{"formula": "bare RuAl (110) substrate", "case": "surface Ru atom (bonded to 6 Al and 4 Ru, and to C and O of the adsorbate; 0.1 Å above the adsorbate-free surface's top heavy atom; one of 2 alike) beside intact adsorbed Co(CO)3(NO), surface coverage 1.00 nm⁻²", "xc": "PBEsol ΔSCF on r2SCAN+rVV10 geometries", "remark": "its lab check passed, but had no case like this; at best metastable, as a reacted form is lower", "ΔBE(Ru 3d5/2) vs. the substrate peak [eV]": 0.18}